[r2SCAN molecular dynamics] clean Ge(100)-p(2×2) buckled-dimer surface after addition of 1.6 HF per nm², recoil ejection of GeF from the surface, kick along the outward normal to the group GeF as a whole, which has 3 Ge-Ge bonds to the surface and whose Ge lies 1.68 Å below the highest atom, 1.28 nm² cell at 0 K, one trajectory after a recoil of 6.676 eV: kinetic energy of the GeF centre-of-mass motion normal to the surface after 14.8 fs = 5.86 eV, kinetic energy of the GeF centre-of-mass motion normal to the surface after 29.8 fs = 4.35 eV, kinetic energy of the GeF centre-of-mass motion normal to the surface after 47.8 fs = 3.26 eV, kinetic energy of the GeF centre-of-mass motion normal to the surface after 67.3 fs = 2.63 eV, kinetic energy of the GeF centre-of-mass motion normal to the surface after 89.8 fs = 2.07 eV, kinetic energy of the GeF centre-of-mass motion normal to the surface after 115.3 fs = 1.55 eV